First-principles data

monoclinic HfO2 in No. 14, Se_O, charge +2, on the O site with 3 Hf at 2.04 to 2.14 Å, atom: Hf with 6 O at 2.03 to 2.22 Å and 1 Se at 2.63 Å, 2.3 Å from the defect
functional: DFT (r2SCAN)
net Bader charge on Hf in the ground state: 2.55 e
Bader charge difference Δq of Hf (defective minus pristine crystal): -0.10 e

hydroxylated α-cristobalite SiO2(101) (single silanols, 4.9 OH/nm²), Si atom (in C4H12NOSi; bonded to H, O and N, and to O of the surface) of the adsorbed product of the step O-SiH2(NEt2)* + N2O → O-SiH(NEt2)(OH)* + N2 (earlier: SiH2(NEt2)2 binds at O-H and loses NEt2 as HNEt2), coverage 0.61 per nm²
functional: PBEsol ΔSCF on r2SCAN+rVV10 geometries
remark: not checked against measurements; the product may have lower forms
core-level Si 2p3/2 binding-energy shift (relative to Si bonded to 2 H and 2 N in gaseous SiH2(NEt2)2): 1.36 eV

amorphous mixed oxide of indium, gallium and zinc in the atomic proportions 1:3:2, O atom (bonded to 1 In, 1 Ga and 2 Zn at 1.94 to 2.19 Å) (the higher in coupling of 2 such), defect-free, quenched sample 3
functional: HSE06 on r2SCAN geometries
remark: such values missed their lab check; a learned potential made the glass
C_Q(¹⁷O): 2.93 MHz

amorphous InGaZnO4 (cooled at 3 K/ps), In atom (bonded to 6 O; 3.23 Å from the defect) at an O vacancy holding one H (charge -1; as H on metal; the missing O was bonded to 1 In and 2 Ga; nearest metals Ga at 1.6 Å, In at 1.6 Å, Ga at 2.2 Å, In at 3.1 Å and Ga at 3.6 Å)
functional: LAK on r2SCAN geometries
remark: such values missed their lab check, which had only other elements; a learned potential made the glass; metals trap two of the electrons, and in HSE06 such forms are almost never as stable as charge +1
¹¹⁵In C_Q: -256 MHz

aqueous etch step in which water breaks the Si-H bond of Si(SiH3)3-H (cluster model for silicon) with the aid of HF, 3 further explicit waters, etchant at 1 mol/L, associative path
functional: DLPNO-CCSD(T)/CBS//B3LYP-D4 plus ωB97M-V/SMD solvation
remark: this method missed its lab check
G(reactant complex) − G(separated reactants) at 25 °C: 34.0 kJ/mol
Gibbs energy change at 25 °C on going from the separated reactants to transition state 1 (Si-O formation accompanied by 2 H transfers): 159.0 kJ/mol
Gibbs free energy change for forming the intermediate adduct from the separated reactants at 25 °C: 145.9 kJ/mol
relative free energy of the product complex (PC) at 25 °C, with the sum of the isolated reactants set to zero: -6.2 kJ/mol

the gas-phase dissociation WF2(OH) → WF2 + OH
functional: CCSD(T)//ωB97X-D3(BJ)
remark: not checked against measurements; a ground state's spin is unsure
dissociation energy at 0 K: 4.29 eV

reaction MoO2Cl2(g) + SiH4(g) → MoO2(SiH3)Cl(g) + HCl(g)
functional: ωB97M-V//ωB97X-D3(BJ)
remark: not checked against measurements; a species has a lower, rearranged form
enthalpy change from reactants to products at 298 K: 106.0 kJ/mol
Gibbs free energy change for the reaction at 100 °C and 1 bar: 99.1 kJ/mol
Gibbs free energy change for the reaction at 200 °C and 1 bar: 97.3 kJ/mol
Gibbs free energy change for the reaction at 300 °C and 1 bar: 95.4 kJ/mol
Gibbs free energy change for the reaction at 400 °C and 1 bar: 93.3 kJ/mol

β-Si3N4(0001) with 6.0 NH2 and 6.0 NH per nm², reaction N-BCl2* + NH3 + NH3 → N-BCl(NH2)* + NH3·HCl (co-reactant's ligand exchange; following N-H* + BCl3 → N-BCl2* + HCl; the grafted B is bonded to one NH of the surface), 1.50 nm² cell
functional: RPBE//r2SCAN+rVV10
remark: r2SCAN+rVV10 missed its lab check on barriers
activation barrier relative to the adsorbed state: 0.42 eV
ΔE_TS with reactants at infinite separation as reference: -0.13 eV
E_b,rev referenced to the adsorbed products: 0.41 eV

gaseous PH2(vinyl), name: vinylphosphine
functional: B2GP-PLYP-D3(BJ)//ωB97X-D3(BJ)
remark: not checked against measurements
vertical ionization energy: 9.69 eV
adiabatic IP: 8.61 eV

Ge(100)-(2×1), with one Br on each dimer atom, etch step (*Ge)2(*GeBr)GeBr + Br2(g) → (*Ge)2GeBr2 + *GeBr2 (Br2 breaking the Ge-Ge dimer bond), 1.28 nm² cell
functional: RPBE//r2SCAN+rVV10
remark: not checked against measurements
E_ads = E(surface + reactant) − E(surface) − E(reactant): 0.12 eV
product energy relative to the separated reactants: 1.10 eV

a 3-atom Ag cluster on Cu(111), lowest flat-lying form
functional: r2SCAN+rVV10
r_min(Ag-Ag) within the cluster: 2.81 Å
min. distance to a surface copper atom: 2.53 Å
Q_Bader of the cluster: 0.01 e
net spin magnetization of the cluster by Hirshfeld partitioning: 0.0 Bohr magnetons
cluster/support interaction energy with the isolated cluster kept at its adsorbed geometry (positive for attraction): 5.76 eV

Li2CdSn in No. 225
functional: RPBE + Boltzmann transport with electron-phonon scattering
remark: the same calculation in r2SCAN missed its lab check on Hall coefficients for a constant mean free path; the lattice has imaginary phonons at 295 K in one or more functionals; may not be converged
ordinary low-field Hall coefficient R_H at 295 K (negative for electrons): -0.013 ×10⁻¹⁰ m³/C

anatase cell of 8 TiO2 units with nitrogen replacing 1 of the oxygen atoms and 1 H in the interstices, lowest arrangement found, stress-free, space group Cm
functional: HSE06 on r2SCAN+rVV10 geometries
remark: not checked against measurements
calculated band gap: 3.41 eV

gas-phase dissociative electron attachment e⁻ + PGMEA → CH3OCH2CH(O)CH3⁻ + CH3CO, parent molecule: 1-methoxy-2-propyl acetate
functional: r2SCAN-D4//ωB97X-D3(BJ)
remark: not checked against measurements
thermochemical threshold at 0 K: 2.17 eV

Hf0.25Zr0.75O2:Gd (Pca2₁, 12.5% cation-site substitution, 3.12% of O sites vacant for charge balance), stress-free, one quasi-random Zr21Hf7Gd4O62 cell, single domain, axis 1 the long one and 3 along the polarization as counted from fluorite
functional: DFT (r2SCAN)
remark: not checked against measurements; the polar phase is strongly distorted; a more distorted form of the stress-free polar phase is lower; linear only in small strains; functionals disagree widely
effective piezoelectric coefficient d33,f of a clamped film along c: -2.32 pm/V

SiH2(NMe2)2 adsorbed on Ru(0001), with a full layer of H in fcc hollows, coverage 0.99 per nm², intact
functional: r2SCAN+rVV10
nearest nonbonded approach of adsorbate N to surface Ru: 3.42 Å
largest-magnitude change in Si-N bond length on adsorption (signed): 0.026 Å
largest-magnitude change in Si-H bond length on adsorption (signed): -0.011 Å

In-Zn-O in the amorphous phase (In:Zn at. ratio 5:1), O atom (of those within 4 Å) whose 1s level changes most at interstitial H (charge -1)
functional: r2SCAN ΔSCF
remark: not checked against measurements; a learned potential made the glass; some sites include a lasting rearrangement of the glass; most sites probably have a lower form
1-standard-deviation spread of the O 1s XPS chemical shift over 8 sites: 0.29 eV

HfZrO4 in No. 7, H_i, polar orthorhombic phase, Hf and Zr in alternate (001) planes, charge 0, spin 1/2, about C1 symmetry, nucleus: O with 2 Hf at 2.12 to 2.27 Å and 2 Zr at 2.14 to 2.22 Å, 2.22 Å from the atom with the most spin
functional: PBEsol on HSE06 geometries
remark: this charge is never the stable one
isotropic ¹⁷O HFCC: -8.12 MHz
oxygen-17 anisotropic hyperfine constant b, defined by A∥ = a + 2b: -5.80 MHz
net unpaired spin inside the atomic Voronoi polyhedron: 0.053 electrons

0°-aligned H-MoTe2 bilayer undergoing interlayer slip from AbA BcB to AbA CaC, under a vertical pressure of 4 GPa, sites lettered from the bottom, anions in capitals
functional: rev-vdW-DF2
remark: not checked against measurements; sensitive to the choice of valence shells
sliding energy barrier: 60.10 meV per unit cell
interlayer slip barrier per unit interface area: 5.592 meV/Å^2
maximum lateral force per unit area during interlayer sliding: 1381 MPa

[Ta(O2)3(H2O)2]⁻ in aqueous solution, distorted dodecahedral, singlet, ligand bound by 6 O; ligand, in any protonation state: peroxide
functional: B3LYP-D4/C-PCM with no outer waters
O–H bond length for the most positively charged H: 0.972 Å
zero-point energy (ZPE): 172.7 kJ/mol
tantalum coordination number (CN): 8

dissociation of adsorbed SiClF3 into SiClF2* and F* on Si-terminated NbSi2(10-12)
functional: RPBE//rev-vdW-DF2
remark: the reactant is unbound in this method, so this means little
forward activation barrier from the adsorbed reactant: 0.91 eV

CaZrO3 perovskite, (001) film at -1% biaxial strain, space group P21/m
functional: r2SCAN+rVV10
remark: not checked against measurements
calculated band gap: 4.58 eV

W2C in No. 162, Si_W
functional: DFT (r2SCAN)
remark: not checked against measurements
solution energy of Si relative to bulk Si and bulk W: 1.94 eV

reaction Mo(CH2CHCH2)Cp(CO)2* → Mo(cyclo[CCHCHCHCH])(CH2CHCH2)(CO)2* + H* on Mo(110) precovered with 2.9 CH2CHCH2 per nm², 1.75 nm² cell
functional: RPBE//rev-vdW-DF2
remark: the layer rearranges into a higher form than its reference, and a lower one may exist; the search may have missed a lower arrangement of the layer
transition-state level on the energy profile, with the gas-phase reactant as zero: 2.24 eV
change in apparent activation energy relative to the clean surface, both measured from the gas phase: 3.29 eV

Ga dangling bond back-bonded to three N atoms near the Al2O3/Al0.25Ga0.75N(0001) interface, 0.9 Å into the Al0.25Ga0.75N from interface 1, the Ga face, (0001), of Al0.25Ga0.75N against Al2O3, total charge 0, reaction: Ga• + NH3 → Ga-NH2 + H
functional: r2SCAN + transition-state theory with a kT/h prefactor
remark: one path at one site in one model; the released atom ends up bonded, not free; not checked against measurements
decadic logarithm of the ZPVE-corrected rate constant of the reverse reaction in s⁻¹ at 125 °C: 8.1
decadic logarithm of the ZPVE-corrected rate constant of the reverse reaction in s⁻¹ at 400 °C: 10.3

reaction Ir(acac)3* → Ir(CH3C(O)CC(CH3)O)(acac)2* + H* on Ir(111) precovered with 3.7 NH per nm², 1.61 nm² cell, acac: acetylacetonate
functional: rev-vdW-DF2
remark: this method missed its lab check on clean surfaces' barriers; the layer rearranges into a higher form than its reference, and a lower one may exist; the search may have missed a lower arrangement of the layer; it binds differently on the clean surface
change in apparent activation energy relative to the clean surface, both measured from the gas phase: 1.12 eV

interstitial H at the coincidence interface of Si-terminated CoSi2(111) with β-Si3N4(0001), most stable site, one solute atom per 0.49 nm², matched at 4:1 surface cells, rotated by 0°, Si3N4 strained by -1.2% and -1.2%
functional: DFT (r2SCAN)
remark: an idealized interface, with no sites tried inside the Si3N4
r_min(H–Co) measured from the solute: 1.48 Å
Bader charge of the H solute: -0.20 e
site volume of the H solute from Voronoi tessellation: 11.2 Å³

diamond cubic Si, B_Si-F_i pair, in its lowest form at each charge
functional: DFT (r2SCAN)
V_rel (q = 0): -5.0 Å³
biaxial strain coefficient of the defect formation energy ((001) plane, tensile positive), lowest value over all orientations, charge state 0: 28 meV/%
max. slope of formation energy vs. (001) biaxial tensile strain across orientational variants of the defect, charge 0: 44 meV/%
minimum ∂E_form/∂ε over orientations, uniaxial tension along [110] with lateral relaxation, charge state 0: -33 meV/%
highest slope of formation energy vs. tensile strain among defect orientations, uniaxial stress along [110], charge 0: 67 meV/%

HfO2/SiO2 on Si(001) (model 2), O atom (bonded to 4 Hf at 2.13 to 2.44 Å; 0.8 Å into the amorphous HfO2 from the SiO2/HfO2 interface nearest the channel's upper face) in a stack
functional: HSE06 ΔSCF
remark: atoms' shifts narrowly missed their lab check; one small model of the interface; includes this model's interface dipole
O 1s XPS chemical shift referenced to the mean line in the interior of the amorphous SiO2 above the channel: -0.97 eV

gas-phase ion-pair formation e⁻ + MeOH → OCH3⁺ (rearranged) + H⁻ + e⁻, parent molecule: methanol
functional: ωB97M-V//ωB97X-D3(BJ)
remark: not checked against measurements
thermochemical threshold at 0 K: 10.76 eV

(10-12)/(10-12) symmetric tilt interface with common [1-210] axis between two grains of hcp Os
functional: DFT (r2SCAN)
largest interstitial site radius, taken to the nearest atomic centre rather than the atom's surface: 1.91 Å

adsorbate-free W(110) against non-crystalline Si3N4 with 4.3 NH2 and 4.3 NH per square nanometre, initial uptake of bis(tert-butylimido)bis(dimethylamido)molybdenum after the inhibitor bis(dimethylamino)dimethylsilane (100 Pa; a full layer wherever it stays), precursor at 10 Pa
functional: transition-state theory on rev-vdW-DF2//r2SCAN+rVV10 (no better than guessing on published processes)
remark: this method missed its lab check on sticking probabilities; first steps on ideal surfaces, not a film's selectivity; one patch of a glass that a learned potential made; the slab has a lower form; this approach missed its lab check on selectivity; uptake on W(110) is rough
log10 of the W(110)/Si3N4 uptake rate ratio at 150 °C: -36.6
log10 of the W(110)/Si3N4 uptake rate ratio at 250 °C: -29.9
log10 of the W(110)/Si3N4 uptake rate ratio at 350 °C: -25.3